CaTiO3 (perovskite, 8 f.u. cell, 1 Sr in place of Ca, 1 Zr in place of Ti), single quasirandom supercell with P1 symmetry at zero stress, pseudocubic axes a, b, c from shortest to longest | DFT (PBEsol) (remark: the same calculation in r2SCAN+rVV10 missed its lab check; the perovskite cell's tilts and polarity may come from its cation order; the cell is polar, so this may be a frozen ferroelectric's response) | frequency of the a-polarised soft phonon 81 cm⁻¹ | frequency of the soft mode polarized along b 88 cm⁻¹ | soft-mode frequency ωs in the c direction 81 cm⁻¹ | soft-mode fraction of the ionic dielectric constant along a 0.12 | fraction of the b-axis ionic permittivity due to the soft mode 0.12 | relative contribution of the soft mode to the lattice dielectric constant along c 0.15
coherent rutile TiO2/HfO2 multilayer with periodic (101) stacking, 3 + 1 cation layers per period, relaxed at zero stress, P21/c, referred to the ideal rutile unit cell axes | DFT-LDA (remark: the same calculation in r2SCAN+rVV10 missed its lab check; the rutile cell can't hold a distortion that may lower it; functionals disagree on whether it's polar; undoped rutile TiO2 comes out much too soft) | frequency of the a-polarised soft phonon 60 cm⁻¹ | frequency of the soft mode polarized along b 56 cm⁻¹ | soft-mode frequency ωs in the c direction 60 cm⁻¹ | soft-mode fraction of the ionic dielectric constant along a 0.16 | fraction of the b-axis ionic permittivity due to the soft mode 0.32 | relative contribution of the soft mode to the lattice dielectric constant along c 0.42
perovskite BaTiO3 with 1 In for Ti and 1 F for O in 8 formula units, lowest arrangement found, stress-free, space group P1, pseudocubic axes a ≤ b ≤ c | DFT (PBEsol) (remark: the same calculation in r2SCAN+rVV10 missed its lab check; the cell is polar, so this may be a frozen ferroelectric's response) | frequency of the a-polarised soft phonon 209 cm⁻¹ | frequency of the soft mode polarized along b 156 cm⁻¹ | soft-mode frequency ωs in the c direction 152 cm⁻¹ | soft-mode fraction of the ionic dielectric constant along a 0.48 | fraction of the b-axis ionic permittivity due to the soft mode 0.16 | relative contribution of the soft mode to the lattice dielectric constant along c 0.14
Ruddlesden-Popper Sr5Ti4O13 with 1 La for Sr and 1 Sc for Ti in 2 formula units, lowest arrangement found, stress-free, space group P1, the ideal Ruddlesden-Popper cell's axes a ≤ b | DFT (PBEsol) (remark: the same calculation in r2SCAN+rVV10 missed its lab check; the cell is polar, so this may be a frozen ferroelectric's response) | frequency of the a-polarised soft phonon 89 cm⁻¹ | frequency of the soft mode polarized along b 100 cm⁻¹ | soft-mode frequency ωs in the c direction 286 cm⁻¹ | soft-mode fraction of the ionic dielectric constant along a 0.15 | fraction of the b-axis ionic permittivity due to the soft mode 0.12 | relative contribution of the soft mode to the lattice dielectric constant along c 0.22
perovskite-type BaZrO3 co-doped on the Ba sublattice with 1 Bi and 1 Li per 8 formula units, zero-stress geometry in P4mm, lowest-energy atomic arrangement found, axes chosen so that apc ≤ bpc ≤ cpc | DFT (PBEsol) (remark: the same calculation in r2SCAN+rVV10 missed its lab check; the cell is polar, so this may be a frozen ferroelectric's response) | frequency of the a-polarised soft phonon 108 cm⁻¹ | frequency of the soft mode polarized along b 108 cm⁻¹ | soft-mode frequency ωs in the c direction 76 cm⁻¹ | soft-mode fraction of the ionic dielectric constant along a 0.11 | fraction of the b-axis ionic permittivity due to the soft mode 0.11 | relative contribution of the soft mode to the lattice dielectric constant along c 0.13
anatase TiO2 supercell of 16 formula units with 3 Sb and 1 Li substituting for Ti, most stable configuration found, fully relaxed cell, C2 symmetry, ideal anatase axes with a ≤ b | DFT (PBEsol) (remark: the same calculation in r2SCAN+rVV10 missed its lab check) | frequency of the a-polarised soft phonon 258 cm⁻¹ | frequency of the soft mode polarized along b 258 cm⁻¹ | soft-mode frequency ωs in the c direction 321 cm⁻¹ | soft-mode fraction of the ionic dielectric constant along a 0.12 | fraction of the b-axis ionic permittivity due to the soft mode 0.12 | relative contribution of the soft mode to the lattice dielectric constant along c 0.15
anatase TiO2 supercell of 16 formula units with 3 Ta and 1 Li substituting for Ti, most stable configuration found, fully relaxed cell, orthorhombic Pmm2, parent anatase axes with a ≤ b | DFT (PBEsol) (remark: the same calculation in r2SCAN+rVV10 missed its lab check; the cell is polar, so this may be a frozen ferroelectric's response) | frequency of the a-polarised soft phonon 113 cm⁻¹ | frequency of the soft mode polarized along b 41 cm⁻¹ | soft-mode frequency ωs in the c direction 266 cm⁻¹ | soft-mode fraction of the ionic dielectric constant along a 0.11 | fraction of the b-axis ionic permittivity due to the soft mode 0.33 | relative contribution of the soft mode to the lattice dielectric constant along c 0.17
Sr4Ti3O10 in the Ruddlesden-Popper structure with 2 substitutional Sn on the Ti sublattice per 2-formula-unit cell, lowest-energy configuration located, stress-free cell, space-group symmetry P21/c, ideal RP axes chosen with a ≤ b | DFT-LDA (remark: the same calculation in r2SCAN+rVV10 missed its lab check; the Ruddlesden-Popper cell can't hold tilts that may lower it; functionals give different space groups) | frequency of the a-polarised soft phonon 79 cm⁻¹ | frequency of the soft mode polarized along b 79 cm⁻¹ | soft-mode frequency ωs in the c direction 185 cm⁻¹ | soft-mode fraction of the ionic dielectric constant along a 0.10 | fraction of the b-axis ionic permittivity due to the soft mode 0.10 | relative contribution of the soft mode to the lattice dielectric constant along c 0.13
perovskite-type CaTiO3 co-doped on the O sublattice with 1 N and 1 F per 8 formula units, zero-stress geometry in P1, lowest-energy atomic arrangement found, axes chosen so that apc ≤ bpc ≤ cpc | DFT-LDA (remark: the same calculation in r2SCAN+rVV10 missed its lab check; functionals disagree on how polar it is) | frequency of the a-polarised soft phonon 152 cm⁻¹ | soft-mode fraction of the ionic dielectric constant along a 0.13
perovskite (BaZrO3)_8 cell with Nd occupying 2 of the Ba positions and 1 more left vacant, most favourable arrangement found, vanishing stress tensor, Pmm2, pseudocubic setting with a ≤ b ≤ c | DFT-LDA (remark: the same calculation in r2SCAN+rVV10 missed its lab check; the cell is polar, so this may be a frozen ferroelectric's response) | frequency of the a-polarised soft phonon 225 cm⁻¹ | frequency of the soft mode polarized along b 196 cm⁻¹ | soft-mode frequency ωs in the c direction 44 cm⁻¹ | soft-mode fraction of the ionic dielectric constant along a 0.11 | fraction of the b-axis ionic permittivity due to the soft mode 0.11 | relative contribution of the soft mode to the lattice dielectric constant along c 0.21
rock-salt MgO with 2 Sc for Mg and 1 Mg vacancy in 16 formula units, lowest arrangement found, stress-free, space group Fmm2, pseudocubic axes a ≤ b ≤ c | r2SCAN+rVV10 (remark: this method missed its lab check) | frequency of the a-polarised soft phonon 344 cm⁻¹ | frequency of the soft mode polarized along b 344 cm⁻¹ | soft-mode frequency ωs in the c direction 334 cm⁻¹ | soft-mode fraction of the ionic dielectric constant along a 0.11 | fraction of the b-axis ionic permittivity due to the soft mode 0.11 | relative contribution of the soft mode to the lattice dielectric constant along c 0.11
Sr4Ti3O10 in the Ruddlesden-Popper structure with 2 substitutional Zr on the Ti sublattice per 2-formula-unit cell, lowest-energy configuration located, stress-free cell, space-group symmetry P21/c, ideal RP axes chosen with a ≤ b | DFT-LDA (remark: the same calculation in r2SCAN+rVV10 missed its lab check; the Ruddlesden-Popper cell can't hold tilts that may lower it) | frequency of the a-polarised soft phonon 77 cm⁻¹ | frequency of the soft mode polarized along b 77 cm⁻¹ | soft-mode frequency ωs in the c direction 191 cm⁻¹ | soft-mode fraction of the ionic dielectric constant along a 0.11 | fraction of the b-axis ionic permittivity due to the soft mode 0.11 | relative contribution of the soft mode to the lattice dielectric constant along c 0.16
anatase cell of 16 TiO2 units in which indium replaces 1 of the titanium atoms and fluorine replaces 1 of the oxygen atoms, most stable configuration found, fully relaxed cell, orthorhombic Pmm2, parent anatase axes with a ≤ b | DFT (PBEsol) (remark: the same calculation in r2SCAN+rVV10 missed its lab check; the cell is polar, so this may be a frozen ferroelectric's response) | frequency of the a-polarised soft phonon 236 cm⁻¹ | frequency of the soft mode polarized along b 33 cm⁻¹ | soft-mode frequency ωs in the c direction 283 cm⁻¹ | soft-mode fraction of the ionic dielectric constant along a 0.62 | fraction of the b-axis ionic permittivity due to the soft mode 0.63 | relative contribution of the soft mode to the lattice dielectric constant along c 0.16